compound, space group, case, theory, result
ScGaAl2N4, P4mm, at 2 GPa, DFT (r2SCAN), calculated smallest direct gap 1.157 eV
Mg2SSe, P-4m2, -, MN12-SX, calculated smallest direct gap 1.728 eV
Zn5S2Se2Te, R3m, "(10-10) biaxial strain, ε = +3%", hybrid DFT (HSE06), "calculated smallest direct gap 0.812 eV; energy relative to the unstrained cell 14.41 meV/atom; mean in-plane stress, positive in tension 3.257 GPa"
Ba2H3Br, P-3m1, +3% shear strain between [11-20] and [1-100], mTASK, calculated smallest direct gap 5.372 eV
HfTiSe6, Pm, -, HSE06+D3(BJ), calculated smallest direct gap 0.846 eV
Ga4P2AsSb, P-42m, -, hybrid DFT (HSE06), calculated smallest direct gap 1.036 eV
In4GaP4Sb, Imm2, pressure: 6 GPa, GW (G₀W₀@r2SCAN), calculated smallest direct gap 1.244 eV
MgZnSe2, P-4m2, pressure: 3 GPa, hybrid DFT (HSE06), calculated smallest direct gap 3.127 eV
HfAuIn, F-43m, -, DFT (PBEsol), calculated smallest direct gap 0.755 eV
InGaS2Se, Cmc2_1, "ε_[010] = -2.25%, uniaxial", evGW@r2SCAN, calculated smallest direct gap 2.836 eV
CaZn5O6, C222, -, RS-DDH+SOC, calculated smallest direct gap 3.530 eV
AuSiAs, R3m, -, DFT (PBEsol), calculated smallest direct gap 1.154 eV